[ωB97M-V//ωB97X-D3(BJ)] gas-phase ion-pair formation e⁻ + Hacac → CH3C(OH)CHCO⁺ + CH3⁻ + e⁻, parent molecule: acetylacetone (enol) (remark: not checked against measurements): thermodynamic energy threshold E_thr at 0 K = 9.92 eV
[B2GP-PLYP-D3(BJ)//ωB97X-D3(BJ)] reaction VCl3(SH)(g) + e⁻ → VCl3(g) + SH⁻(g) (remark: not checked against measurements): thermodynamic energy threshold E_thr at 0 K = 0.45 eV
[PBE0-D3(BJ)//ωB97X-D3(BJ)] the gas-phase dissociative electron attachment e⁻ + HNEtMe → NEtMe + H⁻, parent molecule: ethylmethylamine (remark: not checked against measurements): thermodynamic energy threshold E_thr at 0 K = 3.19 eV
[B2GP-PLYP-D3(BJ)//ωB97X-D3(BJ)] gas-phase ion-pair formation e⁻ + ScCl3(OMe2) → ScCl2(OMe2)⁺ + Cl⁻ + e⁻ (remark: not checked against measurements): thermodynamic energy threshold E_thr at 0 K = 7.73 eV
[PBE0-D3(BJ)//ωB97X-D3(BJ)] gas-phase dissociative ionization e⁻ + SnH2(PMe3) → SnH(PMe3)⁺ + H + 2 e⁻ (remark: not checked against measurements): thermodynamic energy threshold E_thr at 0 K = 8.47 eV
[PBE0-D3(BJ)//ωB97X-D3(BJ)] reaction CF3COOH(g) + e⁻ → CF3CO2(g) + H⁻(g), parent molecule: trifluoroacetic acid (remark: not checked against measurements): thermodynamic energy threshold E_thr at 0 K = 4.01 eV
[PBE0-D3(BJ)//ωB97X-D3(BJ)] gas-phase dissociative ionization e⁻ + MoOCl(OEt) → MoO(OEt) + Cl⁺ + 2 e⁻ (remark: not checked against measurements): thermodynamic energy threshold E_thr at 0 K = 17.28 eV
[CCSD(T)//ωB97X-D3(BJ)] reaction NbO(OH)2(g) + e⁻ → Nb(OH)2(g) + O⁻(g) (remark: not checked against measurements; some of this molecule's thresholds have a large triples correction): thermodynamic energy threshold E_thr at 0 K = 5.98 eV